DFT results

When orthorhombic BiCu3Se4 (Pmm2) is calculated with r2SCAN, the DOS within ~0.4 eV of EF is 0.600 states/eV per atom. When Cu substituting for Cr in HfWCr4 (F-43m) (1 in 16) is calculated with BLYP, the DOS within ~0.4 eV of EF is 1.009 states/eV per atom.